Computed values

InGaZnO4:Y (R3m, 11.1% substitution on the Zn site, [Y] = 1.4×10²¹ cm⁻³), Ga and Zn in separate layers, periodic neutral dopants, undoped r2SCAN lattice, site symmetry m / r2SCAN (remark: not checked against measurements; the cell's shape limits the site symmetry) / average Y nearest-neighbor distance 2.131 angstrom / shortest bond length around Y 2.117 angstrom / largest first-shell Y–neighbor separation 2.138 angstrom / off-centre displacement of yttrium 0.00 angstrom / average first-shell distance around the replaced atom in the undoped lattice 1.987 angstrom